Calculated properties

a-Al₂O₃ (7.2 OH/nm²), Al atom (in C2H6Al; bonded to 2 C, and to 2 O of the surface) of the adsorbed product of the step O-H* + AlMe3 → O-AlMe2* + CH4, areal coverage of 0.90 per square nanometer; r²SCAN ΔSCF on r²SCAN+rVV10 geometries (remark: its lab check passed, but had no case like this; one small patch, and a learned potential made the glass; the surface is metastable, as it has a lower form; its calibration, in a metal, may not carry over; the product may have lower forms); BE(Al 2p3/2) relative to E_vac of the surface prior to adsorption (single-line experimental calibration) 78.61 eV